DFT results

With hybrid DFT (HSE06), we obtain for LaYGeSe (space group R3m, #160) a N(E) within ~0.2 eV of EF of 0.129 states/eV per atom.
Calculations on La₃Ru₂Cu₄ (space group C2/m, #12) with DFT (r2SCAN) yield a N(E) within ~0.2 eV of EF of 0.598 states/eV per atom.
Calculations on the Cu₂GeSeTe₂(100) surface (space group Imm2, #44) (8.5 Å thick) with vdW-DF-C09 (remark: doubtful) yield a N(E) within ~0.2 eV of EF of 0.395 states/eV per atom.
Calculations on the ZrTiCu(100) surface (space group P4/nmm, #129) (6.1 Å thick) with DFT (r2SCAN) yield a N(E) within ~0.2 eV of EF of 1.217 states/eV per atom.
Calculations on the Pt₃AuZn₄(110) surface (space group P4/mmm, #123) (6.0 Å thick) with r²SCAN+SOC (remark: doubtful) yield a N(E) within ~0.2 eV of EF of 0.391 states/eV per atom.
Calculations on a (100)-oriented film of Au₂Ag₁₂In₅ (roughly 13 angstroms thick, using the ordered phase's crystallographic axes, outermost indium atoms replaced by tin) with hybrid DFT (HSE06) yield a N(E) within ~0.2 eV of EF of 0.286 states/eV per atom.
With DFT (r2SCAN), we obtain for the Mg₂Rh₃In(110) surface (space group P4/mmm, #123) (6.6 Å thick) a N(E) within ~0.2 eV of EF of 0.648 states/eV per atom.
With DFT (r2SCAN), we obtain for CaLaNi₄Ge₂ (space group P6̄m2, #187) a N(E) within ~0.2 eV of EF of 0.592 states/eV per atom.
Calculations on a (010)-oriented film of WIrRh (roughly 9 angstroms thick, using the ordered phase's crystallographic axes, outermost iridium atoms replaced by ruthenium) with WC yield a N(E) within ~0.2 eV of EF of 1.172 states/eV per atom.
Calculations on the manganese mononitride(110) surface (space group I4/m, #87) (10.5 Å thick) with DFT (r2SCAN) yield a N(E) within ~0.2 eV of EF of 0.712 states/eV per atom.
With HSEsol, we obtain for the Ni₂Sn₃(0001) surface (space group R3̄c, #167) (10.9 Å thick) a N(E) within ~0.2 eV of EF of 0.455 states/eV per atom.
Calculations on a (110)-oriented film of V₂Ga (approximately 11 Å thick) with DFT (LDA) yield a N(E) within ~0.2 eV of EF of 1.081 states/eV per atom, an electron spin polarization in an energy window around EF of -7.24 % and a max. atomic spin moment ms of 0.643 μB.
With vdW-DF-cx, we obtain for CaMg₃Zn (space group P2₁/m, #11) (remark: doubtful: it relaxed to a cell whose proportions differ from the given one's by over 8%) a N(E) within ~0.2 eV of EF of 0.414 states/eV per atom.
With HISS, we obtain for the (10-10) surface of BaAu5 (space group P6/mmm) (12.0 Å film) (remark: doubtful) a N(E) within ~0.2 eV of EF of 0.293 states/eV per atom.
Calculations on the (11-20) surface of BaCa2Mg2In2 (space group R-3m) (7.6 Å film) with DFT-PBEsol yield a N(E) within ~0.2 eV of EF of 1.011 states/eV per atom.
Calculations on the NbNi(110) surface (space group P4/mmm, #123) (3.8 Å thick) with HISS+SOC yield a N(E) within ~0.2 eV of EF of 0.632 states/eV per atom.